First-principles data

When Ba2Ag [P31m] is calculated with PBEsol, the DOS within ~0.4 eV of E_F is 1.146 states/eV per atom. When the neutral v_Ba defect in Ag2 Al2 Ba1 [I4/mmm] (25-atom cell, μ_i = μ_i(pure element)) is calculated with r²SCAN, the formation energy E_f is 3.43 eV. We ran r²SCAN on the (001) surface of Ti8Ir2Ga [C2/m] (11.9 Å film) and found that its surface formation energy is 2.54 J/m². We ran PBEsol on a neutral N interstitial in Ru2PtAl3 [Cmmm] (24-atom cell, from the pure elements) and found that its formation energy E_f is 1.50 eV. We ran r²SCAN on Hf1 Li2 Na2 O4 [C2/m] (remark: doubtful) and found that its direction-averaged hole mass m_h (harmonic mean) is 1.434 m_e. We ran PET-OMAD-S (machine-learned potential) on a (100)-oriented Ga1 In2 Zr1 surface [I4/mmm] (4.1 Å thick) and found that its surface formation energy is 1.30 J/m². We ran HSE06 on a sheet of ScBiTe3 and found that its lattice parameter a is 4.270 angstrom and its thickness excluding van der Waals radii is 7.145 angstrom. When ordered Hf0.25Zr0.25Ti0.5S2 [P-1] is calculated with r²SCAN+D3(BJ), the direction-averaged hole mass m_h (harmonic mean) is 0.654 m_e.